Computed values

With DFT (r2SCAN), we obtain for Ruddlesden-Popper strontium orthotitanate (I4/mmm) (T/K = 300) a heat-carrier mean free path (median) of 11 nm, a v_median of heat-carrying phonons of 3.7 km/s and a median relaxation time τ of the heat carriers of 3.3 ps.
With DFT (r2SCAN), we obtain for rhombohedral BaC₂O₂N₂ (barium cyanate) (R-3c) (T/K = 600) a heat-carrier mean free path (median) of 8.9 nm, a v_median of heat-carrying phonons of 2.1 km/s and a median relaxation time τ of the heat carriers of 2.7 ps.
Calculations on tetragonal BPSi₂ (I-42d) (T/K = 300) with DFT (r2SCAN) yield a heat-carrier mean free path (median) of 460 nm, a v_median of heat-carrying phonons of 5.3 km/s and a median relaxation time τ of the heat carriers of 81 ps.
Calculations on orthorhombic B₃Be₄CsO₉ (Pnma) (T/K = 600) with DFT (r2SCAN) yield a heat-carrier mean free path (median) of 3.0 nm, a v_median of heat-carrying phonons of 2.3 km/s and a median relaxation time τ of the heat carriers of 1.2 ps.
Calculations on rhombohedral F₆MnNi (R-3) (T/K = 300) with r²SCAN+U yield a heat-carrier mean free path (median) of 30 nm, a v_median of heat-carrying phonons of 3.3 km/s and a median relaxation time τ of the heat carriers of 8.9 ps.
With r²SCAN+rVV10, we obtain for rhombohedral AlCdSSb (R3m) (T/K = 600) a heat-carrier mean free path (median) of 44 nm, a v_median of heat-carrying phonons of 2.2 km/s and a median relaxation time τ of the heat carriers of 21 ps.
Calculations on cubic AuGeSc (F-43m) (T/K = 600) with DFT (r2SCAN) yield a heat-carrier mean free path (median) of 95 nm, a v_median of heat-carrying phonons of 2.1 km/s and a median relaxation time τ of the heat carriers of 46 ps.
With r²SCAN+U, we obtain for triclinic InMg₂MoO₆ (P1) (T/K = 600) a heat-carrier mean free path (median) of 20 nm, a v_median of heat-carrying phonons of 3.6 km/s and a median relaxation time τ of the heat carriers of 4.8 ps.
With DFT (r2SCAN), we obtain for monoclinic B₂BaS₄ (Cc) (T/K = 600) a heat-carrier mean free path (median) of 3.9 nm, a v_median of heat-carrying phonons of 2.2 km/s and a median relaxation time τ of the heat carriers of 2.2 ps.
Calculations on tetragonal CrMnO₆Sn (P4₂nm) (T/K = 300) with r²SCAN+U yield a heat-carrier mean free path (median) of 61 nm, a v_median of heat-carrying phonons of 4.0 km/s and a median relaxation time τ of the heat carriers of 14 ps.
Calculations on orthorhombic La₂O₄Pt (Cmce) (T/K = 600) with DFT (r2SCAN) yield a heat-carrier mean free path (median) of 8.1 nm, a v_median of heat-carrying phonons of 2.6 km/s and a median relaxation time τ of the heat carriers of 3.3 ps.
Calculations on cubic MgTe (magnesium telluride) (F-43m) (T/K = 300) with r²SCAN+rVV10 yield a heat-carrier mean free path (median) of 120 nm, a v_median of heat-carrying phonons of 2.1 km/s and a median relaxation time τ of the heat carriers of 48 ps.